| crystal | symmetry | case | method | remark | result |
|---|---|---|---|---|---|
| Ta2Pd2AlIn | P-4m2 | - | SevenNet-l3i5 (machine-learned potential) | - | elastic constant C44 23.94 GPa; Poisson's ratio (Hill average) 0.402; longitudinal speed of sound in a polycrystal 4.252 km/s; transverse speed of sound in a polycrystal 1.719 km/s; elastic Debye temperature 216.3 K |
| TiAgAl3 | P3m1 | at 20 GPa | HSE06 | - | calculated band gap 0.00 eV |
| TaAu5 | P4/mmm | - | EAM (force field) | doubtful: it relaxed to a cell whose proportions differ from the given one's by over 8% | lowest optical phonon at the zone centre (negative if imaginary) 31.98 cm⁻¹ |
| Zr2CoAs2 | P6_3/mmc | - | r2SCAN | doubtful | spin polarisation near the Fermi level -42.24 % |